freestanding (101)-oriented tetragonal ZrO2 (P42/nmc) thin film with a thickness of 6 cation layers, indexed using lattice constants 3.6 × 3.6 × 5.2 Å, uncoated, 1 V_O and 1 Zr-site Ca per lateral cell of 45 Å², dopants confined to the second cation plane from the top
functional: one-shot HSE06 on r2SCAN+rVV10 orbitals and geometries
remark: not checked against measurements
ΔE_sol per Ca, B1 CaO → m-ZrO2: -0.875 eV per Ca